Calculated properties

DFT (LDA) gives cubic YSe (yttrium monoselenide) (space group Fm-3m) (in the unit cell of YTe) (remark: without LO-TO splitting) a maximum zone-center phonon frequency (no LO-TO splitting) of 140 cm^-1.

rSCAN predicts that monoclinic GeCSi6 (space group Cm) (-2.4% biaxial strain parallel to (100)) has a density of states within about 0.2 eV of the Fermi energy of 0.084 states/eV per atom.

HSE06@PBE predicts that tetragonal Na2KPS4 (space group I-42m) (in the unit cell of KAg2PS4) has a calculated Eg (direct) of 3.826 eV.

DFT-PBE predicts that orthorhombic GaInP2 (space group Pmn2_1) has a distance from In to its farthest first-shell neighbor of 2.579 Å.

DFT-PBE predicts that orthorhombic Ga2In3PAs4 (space group Imm2) (shear strain of +6.75% between the [001] and [010] directions) has an average nearest-neighbor distance of 2.544 Å, a d_min(P–first shell) of 2.462 Å and a distance from P to its farthest first-shell neighbor of 2.619 Å.

PBE+D3(BJ) predicts that trigonal SnVSe4 (space group P-3m1) (-1.2% biaxial strain parallel to (0001)) has an out-of-plane strain normal to (0001) of 1.270 %.

DFT-PBE gives tetragonal WNi (space group P4/mmm) an elastic stiffness constant C13 of 200.7 GPa, an elastic stiffness constant C33 of 344.5 GPa and an elastic stiffness constant C44 of 157.2 GPa.

DFT (LDA) gives Fe3NiB2 (space group Fmm2) (-3% uniaxial strain along [001], other dimensions held) a net spin moment of 0.87 μB/atom.

DFT-PBEsol gives trigonal As3Se2S (space group P-3m1) a density of 5.745 g/cc, an average nearest-neighbor distance of 2.699 Å, a lattice parameter along the a axis of 3.888 Å, a cell parameter along the c axis of 9.156 Å and an average distance from the As site to its 6 nearest neighbors of 2.715 Å.

DFT (LDA) predicts that HfW2TiO8 (space group Cmm2) has a density of states within about 0.4 eV of the Fermi energy of 0.455 states/eV per atom.

PET-MAD-S 1.6 (machine-learned potential) gives an atomically thin sheet of GaSbSe2Te (biaxial strain ε∥ = +3%) (remark: without LO-TO splitting) a maximum zone-center phonon frequency (no LO-TO splitting) of 203 cm^-1.

Experimentally, Pb0.50Sn0.50Te (alloy, NaCl type, Fm-3m) has a Debye temperature of 181.7 K (6.8e+19 carriers per cm³, from elastic constants). DFT (LDA) gives tetragonal SnPbTe2 (space group P4/mmm) (remark: doubtful) an elastic stiffness constant C44 of 18.98 GPa, a Poisson's ratio (Hill) of 0.226, a longitudinal sound velocity vl (polycrystalline) of 3.473 km/s, a shear sound speed (polycrystalline) of 2.067 km/s and an elastic-constant Debye temperature TD of 216.2 K.